Simulation summary

PET-OMAD-S (machine-learned potential) gives AlGaN₃Sc (No. 156) a V/N of 9.6 Å^3/atom.